According to HSE06-D3(BJ)//r2SCAN+rVV10, the etch step (*Si)2(*SiH)GeF + HF(g) → (*Si)2GeF2 + *SiH2 (HF breaking the Ge-Si dimer bond; Ge in place of the reacting Si atom) on Si(100)-(2×1), with one H on each dimer atom (1.18 nm² cell) (remark: not checked against measurements) has an adsorption energy before reaction (negative if bound) of -0.41 eV and a reaction energy (from the separated reactants to the product) of -0.52 eV.
At the optB88-vdW//rev-vdW-DF2 level, cyclo[C(CCH3)CCHCHCH]* on Si-terminated CoSi2(111) (remark: the same calculation in rev-vdW-DF2 missed its lab check) shows a formation energy (against CH4(g) and H2(g)) of 7.65 eV.
According to RPBE//r2SCAN+rVV10, an inhibitor layer of pyridine (bound by pyridine → C5H4N* + ½ H2) on bare Pt(111) (1.67 nm² cell) (remark: r2SCAN+rVV10 missed its lab check on layers' densities and losses) has a reaction energy per added molecule (from 3.6 to 4.2 per nm²) of 1.44 eV and a reaction energy per added molecule (from 4.2 to 4.8 per nm²) of 2.12 eV.
According to transition-state theory on rev-vdW-DF2//r2SCAN+rVV10, the reaction EtSH → SEt* + H* (by S-H scission; EtSH = ethanethiol) on bare Mo(110) surface (1.12 nm² cell, gas at 10 Pa) (remark: this method missed its lab check on sticking probabilities; with estimated vibrations) has a log10 of the rate constant of the reaction from the adsorbed state in s⁻¹ (250 °C) of 11.6.
According to optB88-vdW//rev-vdW-DF2, the reaction RhO(cod)* → RhO* + cod* on Rh(111) (cod: 1,5-cyclooctadiene) (remark: this method puts whole depositions too far uphill) has a reaction energy (each species adsorbed separately) of 1.18 eV.
According to r²SCAN, a freestanding nanowire (growth direction [110], diameter 1.24 nm) of Ir (Fm-3m, no. 225) (23 atoms per repeat) (remark: magnetic here, unlike the bulk, perhaps spuriously; functionals differ widely on its moments; its moments gain little, and may vanish with more k-points; a lower magnetic state may have been missed) has a largest atomic magnetic moment of 0.36 μB, a lowest atomic magnetic moment (negative if opposed to the largest) of -0.28 μB and a net sum of the atomic magnetic moments (per 23-atom cell) of 0.34 μB.
According to GGA-PBEsol, the band of the antisymmetric N-H stretch of weakly hydrogen-bonded NH2 bonded to Si (2 modes per cell) at the reacting site before the step N-H* + SiH3(NiPr2) → N-SiH3* + HNiPr2 on β-Si3N4(0001) with 6.0 NH2/nm² and 6.0 NH/nm² (1.5 nm² cell) (remark: not checked against measurements; rough, from few k-points) has an infrared intensity (per cell, summed over both in-plane directions) of 73 km/mol.
At the r²SCAN level, an O atom (bonded to 1 Ga and 2 Zn; 3.32 Å from the defect) at an O vacancy holding one H (charge -1; as H on metal; the missing O was bonded to 4 Zn; nearest metals Zn at 1.6 Å, Zn at 1.8 Å, Zn at 1.9 Å, Zn at 2.1 Å and Zn at 2.9 Å) in amorphous Ga-Zn oxide (Ga:Zn = 1:2) (remark: such values missed their lab check; a learned potential made the glass; it may ionize in a larger cell; metals trap two of the electrons, and in HSE06 such forms are almost never as stable as charge +1) shows a quadrupole coupling C_Q of ¹⁷O of 5.47 MHz and a field-gradient asymmetry η of 0.77.
At the LAK with a full core hole on r2SCAN geometries level, an O atom (neighbours Ga at 1.87 Å (which has 4 O), Zn at 1.93 Å (4 O), In at 2.08 Å (5 O); 2.76 Å from the defect) at an O vacancy (charge +2; the missing O was bonded to 2 In and 1 Zn; nearest metals Zn at 2.0 Å, In at 2.1 Å, In at 2.3 Å, Zn at 2.7 Å and Zn at 3.1 Å) in InGaZnO4 (amorphous) (1 eV broadening, energy scale calibrated to ZnO's measured peak) (remark: such values missed their lab check; a learned potential made the glass) shows an onset of the O K-edge absorption (where the cross-section reaches 0.25 Mb) of 531.93 eV, a centroid of the O K-edge absorption (over 528 to 548 eV) of 538.44 eV, a peak energy of the O K-edge absorption (1st of 3 peaks) of 533.8 eV, a peak energy of the O K-edge absorption (2nd of 3 peaks) of 536.1 eV and a peak energy of the O K-edge absorption (3rd of 3 peaks) of 545.5 eV.
At the DFT-LDA level, monolayer NbOI2 in the NbOI2-type structure (at +2% biaxial strain, relaxed from a polar start) (remark: not checked against measurements) shows a valence band maximum relative to the vacuum above of -5.392 eV and a conduction band minimum relative to the vacuum above of -4.691 eV.
According to LDA on r2SCAN+rVV10 geometries, a N vacancy at the 180° domain wall on (21-30) in wurtzite AlN (an IDB* with a kink every 2½ cells, whose step moves those kinks, charge +3, one defect per 82 Å² of wall) (remark: not checked against measurements) has a barrier for the same area of wall without the defect of 0.976 eV.
According to r2SCAN+rVV10//rev-vdW-DF2, layer of I adatoms on the (0001) surface of Ti5Si3 with mixed Si-Ti termination (1.44 nm² cell) (remark: not checked against measurements; run without spin, with rev-vdW-DF2's change with spin added) has a mean formation energy per adsorbate (2.1 per nm², against I2(g)) of -3.16 eV, a mean formation energy per adsorbate (4.2 per nm², against I2(g)) of -2.23 eV, a mean formation energy per adsorbate (6.3 per nm², against I2(g)) of -1.85 eV, a mean formation energy per adsorbate (7.6 per nm², against I2(g)) of -1.58 eV and a mean formation energy per adsorbate (9.0 per nm², against I2(g)) of -1.27 eV.
At the scalar-relativistic r2SCAN level, an isolated neutral Fe–Se atom pair (lowest electronic state found, spin-unrestricted) shows a net number of unpaired spins (0.25 Å apart) of 2, a net number of unpaired spins (0.3 Å apart) of 2, a net number of unpaired spins (0.35 Å apart) of 2, a net number of unpaired spins (0.4 Å apart) of 2, a net number of unpaired spins (0.45 Å apart) of 2 and a net number of unpaired spins (0.5 Å apart) of 2.
According to ωB97M-V//ωB97X-D3(BJ), the gas-phase dissociative ionization e⁻ + AsFCl2 → AsCl2 + F⁺ + 2 e⁻ (remark: not checked against measurements) has a thermochemical threshold energy at 0 K of 21.94 eV.
At the scalar-relativistic r2SCAN level, the Tl–Tl pair (neutral atoms, isolated) (lowest electronic state found) shows a highest occupied orbital energy (0.45 Å apart) of -4.52 eV, a highest occupied orbital energy (0.5 Å apart) of -3.34 eV, a highest occupied orbital energy (0.6 Å apart) of -2.99 eV, a highest occupied orbital energy (0.7 Å apart) of -3.78 eV, a highest occupied orbital energy (0.8 Å apart) of -4.58 eV and a highest occupied orbital energy (0.9 Å apart) of -6.04 eV.
At the ωB97X-D3(BJ) level, gaseous MoCl(CO)5⁻ (singlet, anion of: pentacarbonylchloromolybdenum) shows a largest C-Mo-Cl angle of 180 degrees.